Task: estimate the DFT (r2SCAN) result for ScInN2 in P3m1.
Answer: calculated smallest direct gap 1.790 eV